Crystal	Case	Method	Remark	Core-level Si 2p binding-energy shift (relative to the mean line inside the Si) [eV]
model structure 2 for the SiO$_2$-on-Si(111) system	Si atom (bonded to 4 O at 1.61 to 1.62 Å; 4.9 Å into the amorphous SiO2 from the interface) in a stack	r²SCAN ΔSCF on HSE06 geometries	atoms' shifts narrowly missed their lab check; one small model of the interface; the frozen core made Si's shifts 12% too large in test molecules; includes this model's interface dipole	3.97